Calculated properties

Q: What does r²SCAN give for Ba2Sc2O5 (space group Ima2)?
A: The computed smallest direct band-gap energy Eg,dir is 3.23 eV.